When the aqueous cleavage of the Ti-O bond of Ti(OH)3-OTi(OH)3 (a cluster model of TiO2) by F⁻ (4 further explicit waters, etchant at 1 mol/L, a path on which the metal first binds the new group) is calculated with LC-ωPBE-D3(BJ)/SMD//B3LYP-D4 (remark: this method missed its lab check; the metal has fewer neighbors than in many solids, so may react far more easily than its film; the metal may hold too few waters; ωB97M-V's barriers on metals are below measured ones; forms with a further bridge, which can be much lower, were left out), the activation free energy at 25 °C (largest rise from the reactants or any earlier minimum) is 35.5 kJ mol⁻¹ and the log₁₀(k_TST/s⁻¹) per bond (25 °C, [etchant] = 1 M) is 6.6. When Ge–Ge oxidation in Ge(OH)3–GeH3 (Ge cluster model) by ClO⁻(aq) (3 further explicit waters, etchant at 1 mol/L, one-step oxidation) is calculated with PBE0-D3(BJ)/SMD//B3LYP-D4 (remark: this method missed its lab check; only the oxidant's O transfer was searched, and its Cl transfer may be much faster; ωB97M-V's barriers for Ge and SiGe are far above those from measured etch rates), the activation free energy at 25 °C (largest rise from the reactants or any earlier minimum) is 67.6 kJ mol⁻¹ and the log₁₀(k_TST/s⁻¹) per bond (25 °C, [etchant] = 1 M) is 1.0. When Si–H bond cleavage in SiH2(OH)-H by OH⁻ in aqueous solution (3 further explicit waters, etchant at 1 mol/L, associative path) is calculated with LC-ωPBE-D3(BJ)/SMD//B3LYP-D4 (remark: this method missed its lab check), the activation free energy at 25 °C (largest rise from the reactants or any earlier minimum) is 57.8 kJ mol⁻¹ and the log₁₀(k_TST/s⁻¹) per bond (25 °C, [etchant] = 1 M) is 2.7. When rupture of the Si–N linkage of Si(CH3)(NH2)2-NHSiH3 (a molecular model of SiCN) on attack by HF together with H3PO4 in water (3 further explicit waters, etchant at 1 mol/L, its parts already together, associative path) is calculated with ωB97M-V/SMD//B3LYP-D4 (remark: this method missed its lab check; probably overstates the barrier, as another protonated group would leave first; another of the molecules may react from a side branch more easily; ωB97M-V's Si-N barriers are far below those from measured etch rates), the activation free energy at 25 °C (largest rise from the reactants or any earlier minimum) is 43.0 kJ mol⁻¹ and the decadic logarithm of the Eyring–Polanyi rate per bond in s⁻¹ at 25 °C with the pre-formed etchant complex at 1 mol dm⁻³ is 5.3. We ran PBE0-D3(BJ)/SMD//B3LYP-D4 on the aqueous SiH2(GeH3)-GeH3 + F⁻ reaction (Si–Ge cleavage, SiGe cluster model) (no further explicit waters, etchant at 1 mol/L, associative path) (remark: this method missed its lab check; rough, as its top isn't a saddle; with so few waters the barrier may be far off; ωB97M-V's barriers for Ge and SiGe are far above those from measured etch rates) and found that its activation free energy at 25 °C (largest rise from the reactants or any earlier minimum) is 35.7 kJ mol⁻¹ and its log₁₀(k_TST/s⁻¹) per bond (25 °C, [etchant] = 1 M) is 6.5. We ran ωB97M-V/SMD//B3LYP-D4 on neutral Si–O bond hydrolysis in Si(OSiH3)(OH)2–OH (SiO2 cluster model) in water (3 further explicit waters, in pure water, an alternative to the lowest path found, associative path) (remark: this method missed its lab check) and found that its activation free energy at 25 °C (largest rise from the reactants or any earlier minimum) is 85.9 kJ mol⁻¹. We ran PBE0-D3(BJ)/SMD//B3LYP-D4 on neutral Zr–O bond hydrolysis in Zr(OH)F2–OZr(OH)3 (ZrO2 cluster model) in water (3 further explicit waters, in pure water, hydrolysis) (remark: this method missed its lab check; the metal has fewer neighbors than in many solids, so may react far more easily than its film; the metal may hold too few waters; ωB97M-V's barriers on metals are below measured ones; forms with a further bridge, which can be much lower, were left out) and found that its activation free energy at 25 °C (largest rise from the reactants or any earlier minimum) is 45.7 kJ mol⁻¹ and its base-10 logarithm of the per-bond Eyring rate (s⁻¹) in neat water at 25 °C is 4.8. When bond-breaking attack by aqueous F⁻ on the Si–O bond of the Al-silicate model cluster SiF3–OAl(OH)2(H2O) (3 further explicit waters, etchant at 1 mol/L, an alternative to the lowest path found, associative path) is calculated with r²SCAN-D4/SMD//B3LYP-D4 (remark: this method missed its lab check; the metal has fewer neighbors than in many solids, so may react far more easily than its film; the metal may hold too few waters; forms with a further bridge, which can be much lower, were left out), the activation free energy at 25 °C (largest rise from the reactants or any earlier minimum) is 39.4 kJ mol⁻¹. We ran ωB97M-V/SMD//B3LYP-D4 on OH⁻ attack on an In(OH)F(H2O)-NHIn(OH)2(H2O) cluster representing InN with In–N bond rupture in aqueous medium (3 further explicit waters, etchant at 1 mol/L, hydrolysis) (remark: this method missed its lab check; the metal has fewer neighbors than in many solids, so may react far more easily than its film; the metal may hold too few waters; ωB97M-V's barriers on metals are below measured ones; forms with a further bridge, which can be much lower, were left out) and found that its activation free energy at 25 °C (largest rise from the reactants or any earlier minimum) is 67.2 kJ mol⁻¹ and its log₁₀(k_TST/s⁻¹) per bond (25 °C, [etchant] = 1 M) is 1.0. When the attack of aqueous F⁻, accompanied by NH4⁺, on SiCN (modeled by the Si(CH3)2(NH2)-NHSiH3 cluster) with rupture of the Si–N bond (3 further explicit waters, etchant at 1 mol/L, its parts already together, associative path) is calculated with ωB97M-V/SMD//B3LYP-D4 (remark: this method missed its lab check; ωB97M-V's Si-N barriers are far below those from measured etch rates), the activation free energy at 25 °C (largest rise from the reactants or any earlier minimum) is 66.5 kJ mol⁻¹ and the decadic logarithm of the Eyring–Polanyi rate per bond in s⁻¹ at 25 °C with the pre-formed etchant complex at 1 mol dm⁻³ is 1.2. We ran ωB97M-V/C-PCM//B3LYP-D4 on the aqueous oxidation of the Si-As bond of SiH2(OH)-AsH2 (a cluster model of arsenic-doped silicon) by H2SO5 (3 further explicit waters, etchant at 1 mol/L, its parts already together, multistep oxidation) (remark: this method missed its lab check; B3LYP-D4 and ωB97M-V disagree, so the saddle may be misplaced) and found that its activation free energy at 25 °C (largest rise from the reactants or any earlier minimum) is 92.4 kJ mol⁻¹ and its decadic logarithm of the Eyring–Polanyi rate per bond in s⁻¹ at 25 °C with the pre-formed etchant complex at 1 mol dm⁻³ is -3.4. When the Si(NH2)3-NH2 + H3PO4 reaction in water (Si–N bond breaking, silicon nitride cluster model) (2 further explicit waters, etchant at 1 mol/L, associative path) is calculated with r²SCAN-D4/SMD//B3LYP-D4 (remark: this method missed its lab check; ωB97M-V's Si-N barriers are far below those from measured etch rates), the activation free energy at 25 °C (largest rise from the reactants or any earlier minimum) is 49.2 kJ mol⁻¹ and the log₁₀(k_TST/s⁻¹) per bond (25 °C, [etchant] = 1 M) is 4.2. When aqueous-phase Si–N bond scission in the SiCN cluster model Si(CH3)3-NHSiH3 by HO2⁻ without O–O cleavage in the anion (3 further explicit waters, etchant at 1 mol/L, an alternative to the lowest path found, associative path) is calculated with ωB97M-V/SMD//B3LYP-D4 (remark: this method missed its lab check; ωB97M-V's Si-N barriers are far below those from measured etch rates), the activation free energy at 25 °C (largest rise from the reactants or any earlier minimum) is 87.0 kJ mol⁻¹. We ran ωB97M-V/SMD//B3LYP-D4 on Ta-N bond breaking by aqueous HF etchant on surface-oxidized Ta nitride (surface cluster model TaO(OH)2-NHTaO(OH)2) (3 further explicit waters, etchant at 1 mol/L, a path on which the metal first binds the new group) (remark: this method missed its lab check; the metal has fewer neighbors than in many solids, so may react far more easily than its film; the metal may hold too few waters; ωB97M-V's barriers on metals are below measured ones; forms with a further bridge, which can be much lower, were left out) and found that its activation free energy at 25 °C (largest rise from the reactants or any earlier minimum) is 51.6 kJ mol⁻¹ and its log₁₀(k_TST/s⁻¹) per bond (25 °C, [etchant] = 1 M) is 3.7. We ran LC-ωPBE-D3(BJ)/SMD//B3LYP-D4 on H3O⁺-mediated acid hydrolysis of SiH3-H at the silicon–hydrogen bond in aqueous media (3 further explicit waters, etchant at 1 mol/L, direct path with no adduct) (remark: this method missed its lab check; probably too high, as the hydronium must stay beside the bond) and found that its activation free energy at 25 °C (largest rise from the reactants or any earlier minimum) is 131.9 kJ mol⁻¹ and its log₁₀(k_TST/s⁻¹) per bond (25 °C, [etchant] = 1 M) is -10.3. We ran ωB97M-V/SMD//B3LYP-D4 on the titanium silicate model compound SiF3-OTi(OH)3 undergoing Si–O cleavage by H3PO4 in aqueous medium (3 further explicit waters, etchant at 1 mol/L, associative path) (remark: this method missed its lab check; the vibrations don't confirm a saddle; the metal has fewer neighbors than in many solids, so may react far more easily than its film; the metal may hold too few waters; forms with a further bridge, which can be much lower, were left out) and found that its activation free energy at 25 °C (largest rise from the reactants or any earlier minimum) is 47.5 kJ mol⁻¹ and its log₁₀(k_TST/s⁻¹) per bond (25 °C, [etchant] = 1 M) is 4.5.